amorphous GaF3 model, ligand transfer F* + SiHCl(CH3)2 → Cl* + SiHF(CH3)2, which hands Cl to a top Ga atom (originally bonded to 5 F), surface unit cell of 1.39 nm² by transition-state theory on ωB97M-V//r²SCAN+rVV10 (remark: r2SCAN+rVV10 missed its lab check on barriers; one site of one small amorphous model) → base-10 logarithm of the forward rate per unoccupied site in s⁻¹, from the gas at 1 Torr, 150 °C 3.6, base-10 logarithm of the forward rate per unoccupied site in s⁻¹, from the gas at 1 Torr, 250 °C 2.9, base-10 logarithm of the forward rate per unoccupied site in s⁻¹, from the gas at 1 Torr, 350 °C 2.5, log10(k/s⁻¹) from the adsorbed state at 150 °C 9.3, log10(k/s⁻¹) from the adsorbed state at 250 °C 9.9, log10(k/s⁻¹) from the adsorbed state at 350 °C 10.3
Ir(111) surface with a (2×2) overlayer of O in fcc hollows at 0.25 ML coverage, band of the antisymmetric deformation of CH3 bonded to C (mixed with the bend of CH bonded to two C and Ru; 2 modes per cell) at the reacting site after the step Ru(EtCp)2 → C14H17Ru* + H* (Ru(EtCp)2 dissociates at a C-H bond of an ethyl's CH3), 1.0 nm² supercell by r²SCAN+rVV10 (remark: such values missed their lab check in r2SCAN+rVV10; the product may have lower forms) → ν̃_harm of the band's lowest-wavenumber component 1471 cm^-1, highest harmonic normal-mode frequency within the band 1482 cm^-1
surface reaction Si2H6_ads → SiH3SiH2_ads + H_ads on Rh(111) with 11.9 × 10¹⁴ cm⁻² of preadsorbed F, 1.01 nm² surface supercell by harmonic transition-state theory on optB88-vdW//rev-vdW-DF2 (remark: the same calculation in rev-vdW-DF2 missed its lab check on clean surfaces' barriers; the saddle has no imaginary mode on a rigid slab; may be too fast, as any rise to the separated fragments isn't counted; a reactant or product has no intact minimum) → log10 of the reactive uptake coefficient at 300 °C, excluding site blocking by the layer 0.0
Si(111) with singly terminated top-layer atoms (5.2 per nm² carrying F instead of Cl, any others keeping Cl), recoil ejection of SiF from the surface, recoil: 7.684 eV to whole SiF, direction: outward normal, Si-Si bonds to surface: 3, depth of group's Si below highest atom: 2.06 Å, cell: 1.15 nm², temperature: 0 K, one trajectory by r²SCAN molecular dynamics → normal component of the SiF kinetic energy after 9.41 fs 6.77 eV, normal component of the SiF kinetic energy after 19.96 fs 4.66 eV, normal component of the SiF kinetic energy after 33.5 fs 2.64 eV, normal component of the SiF kinetic energy after 49.78 fs 2.00 eV, normal component of the SiF kinetic energy after 67.86 fs 1.59 eV, normal component of the SiF kinetic energy after 90.69 fs 1.22 eV
gas-phase conversion of Ta(NH2)3Cl2 to Ta(NH2)4Cl via protonolysis by NH3 with release of HCl by ωB97M-V//ωB97X-D3(BJ) (remark: this method missed its lab check on activation energies; the saddle lies below the separated products) → ΔH‡ (298 K, singlet path, vs. separated reactants) 41.9 kJ/mol
β-Si3N4, O_N–Al_Si complex, N site with 3 Si ligands, mean bond length 1.73 Å, net spin moment 0 μB when the charge is 0 and 1 μB when it is -1 by r²SCAN + one-dimensional multiphonon theory with HSE06 coupling (remark: one charge is never the lowest (negative U); one vibration describes it poorly; other routes probably dominate; such values missed their lab check badly, and real capture can be far faster) → direct nonradiative multiphonon hole capture cross section at room temperature, initial charge state -1 2e-20 cm²
γ-InSe (R3m) with Si on 3.12% of the In sites (5.3×10²⁰ cm⁻³), bulk layered crystal, periodic array of neutral dopants, site beside 3 Se and 1 In (in its layer's upper half, along z), at the undoped r2SCAN+rVV10 lattice, site symmetry 3m, no spin-orbit coupling by LAK on r²SCAN+rVV10 geometries (remark: the same calculation in HSE06 missed its lab check; another form is close in energy, and other methods may prefer it) → calculated carrier-induced bandgap shift at matched electron density (undoped host, uniform neutralising background) 0.000 eV
MgO, Ti_Mg, +1 charge state with 1 unpaired e⁻, excluding scattering by free carriers by r²SCAN + T-matrix and Boltzmann transport (remark: this method missed its lab check on dopants that give free carriers; the defect's scattering is probably a little low; leaves out scattering by the defect's spin or reorientation) → lattice thermal conductivity κ_L (300 K, 1e17 defects/cm³) 53.8 W m-1 K-1, lattice thermal conductivity κ_L (300 K, 1e18 defects/cm³) 53.7 W m-1 K-1, κ_lat(300 K) at a defect concentration of 1×10¹⁹ cm⁻³ 53.1 W m-1 K-1, phonon thermal conductivity at room temperature and a defect density of 1 × 10²⁰ cm⁻³ 48.0 W m-1 K-1, κ_lat(300 K) at a defect concentration of 1×10²¹ cm⁻³ 31.0 W m-1 K-1